{"compound": "RbC(010)", "space_group": "Pnma", "system": "9.4 Å film", "method": "HISS+SOC", "ionization potential (IP) [eV]": 4.13}
{"compound": "Sb2S3 (antimony sulfide)", "space_group": "P-1", "system": "2D slab, 1 layer", "method": "DFT (LDA)", "ionization potential (IP) [eV]": 5.70}
{"compound": "Bi2UO6(11-20)", "space_group": "P-3m1", "system": "7.7 Å film", "method": "DFT-r2SCAN", "ionization potential (IP) [eV]": 5.61}
{"compound": "ordered Sn0.8Ge0.2Te(11-20)", "space_group": "R-3m", "system": "4.4 Å film", "method": "DFT-r2SCAN", "ionization potential (IP) [eV]": 4.51}
{"compound": "SiBiTe3", "space_group": "P-31m", "system": "2D slab, 1 layer", "method": "TASK", "ionization potential (IP) [eV]": 5.46}
{"compound": "CsHSe", "space_group": "R3m", "system": "(11-20) surface, 16.8 Å film", "method": "DFT-PBEsol", "ionization potential (IP) [eV]": 4.41}
{"compound": "Ag3AsSe4(100)", "space_group": "Pmn21", "system": "15.9 Å film", "method": "HLE17", "ionization potential (IP) [eV]": 6.45}
{"compound": "SnGeO4", "space_group": "I41md", "system": "(100) surface, 9.8 Å film", "method": "optB88-vdW", "ionization potential (IP) [eV]": 7.22}
{"compound": "GeSiN2O(010)", "space_group": "Cc", "system": "8.5 Å film", "method": "DFT-HSE06", "ionization potential (IP) [eV]": 7.41}
{"compound": "TlLiKSb(11-20)", "space_group": "R3m", "system": "4.7 Å film", "method": "HSE12", "ionization potential (IP) [eV]": 4.03}
{"compound": "Hf2CN4(11-20)", "space_group": "P-3m1", "system": "7.0 Å film", "method": "HISS+SOC", "ionization potential (IP) [eV]": 6.05}
{"compound": "Bi2Se2Te", "space_group": "Immm", "system": "(100) surface, 12.7 Å film", "method": "HSE12s", "ionization potential (IP) [eV]": 5.60}
{"compound": "ScPS4 (scandium thiophosphate)", "system": "2D slab", "method": "DFT-r2SCAN", "ionization potential (IP) [eV]": 6.79}
{"compound": "Cd2MgS2Se(100)", "space_group": "Imm2", "system": "8.3 Å film", "method": "mTASK", "ionization potential (IP) [eV]": 6.36}
{"compound": "PtSe2Br2", "space_group": "C2/m", "system": "2D slab, 3 layers", "method": "r2SCAN+rVV10", "ionization potential (IP) [eV]": 6.27}
{"compound": "PdCsBr3(110)", "space_group": "C2/c", "system": "12.7 Å film", "method": "DFT-PBEsol", "ionization potential (IP) [eV]": 5.16}
{"compound": "SnBa2Te3(001)", "space_group": "C2/c", "system": "18.1 Å film", "method": "TM", "ionization potential (IP) [eV]": 3.93}
{"compound": "Ga2NAs", "space_group": "R3m", "system": "(11-20) surface, 3.6 Å film", "method": "WC", "ionization potential (IP) [eV]": 5.38}
{"compound": "Ba2MgSO6", "space_group": "Fm-3m", "system": "(110) surface, 11.0 Å film", "method": "DFT-PBEsol", "ionization potential (IP) [eV]": 5.02}
{"compound": "WSSe", "space_group": "Pnnm", "system": "2D slab, 1 layer", "method": "HSE06+D3", "ionization potential (IP) [eV]": 5.73}
{"compound": "ordered In0.2Al0.8Sb(100)", "space_group": "I-4", "system": "9.8 Å film", "method": "DFT-r2SCAN", "ionization potential (IP) [eV]": 4.84}
{"compound": "ordered Ga0.2Al0.8N(110)", "space_group": "I4/m", "system": "13.7 Å film", "method": "r2SCAN+D4", "ionization potential (IP) [eV]": 5.35}
{"compound": "Cs2HgF4", "space_group": "I4/mmm", "system": "(001) surface, 7.1 Å film", "method": "WC", "ionization potential (IP) [eV]": 4.67}
{"compound": "La2UO6(11-20)", "space_group": "P-3m1", "system": "5.9 Å film", "method": "r2SCAN+rVV10", "ionization potential (IP) [eV]": 5.65}
{"compound": "Li2ZrO3", "space_group": "Cmmm", "system": "(100) surface, 6.3 Å film", "method": "HSEsol", "ionization potential (IP) [eV]": 5.40}
{"compound": "CdK2GeO4(100)", "space_group": "I-4", "system": "11.8 Å film", "method": "DFT (LDA)", "ionization potential (IP) [eV]": 5.77}
{"compound": "AlGaBAs3(100)", "space_group": "Imm2", "system": "11.3 Å film", "method": "DFT-HSE06", "ionization potential (IP) [eV]": 5.05}
{"compound": "ordered In0.4Ga0.6P(100)", "space_group": "I-4m2", "system": "4.0 Å film", "method": "vdW-DF3-opt2", "ionization potential (IP) [eV]": 5.44}
{"compound": "ordered MgGe0.5Si0.5N2(110)", "space_group": "Pmn21", "system": "8.4 Å film", "method": "HISS", "ionization potential (IP) [eV]": 5.50}
{"compound": "Pt3TeS4Se", "space_group": "R3", "system": "sheet, 2 layers", "method": "DFT (LDA)", "remark": "doubtful", "ionization potential (IP) [eV]": 4.86}
{"compound": "SnHgSe(11-20)", "space_group": "P3m1", "system": "6.2 Å film", "method": "DFT-r2SCAN", "ionization potential (IP) [eV]": 4.81}
{"compound": "ordered Sb2S1.5Se1.5", "space_group": "Pmc21", "system": "2D slab, 1 layer", "method": "HSE06@PBE", "remark": "doubtful", "ionization potential (IP) [eV]": 5.83}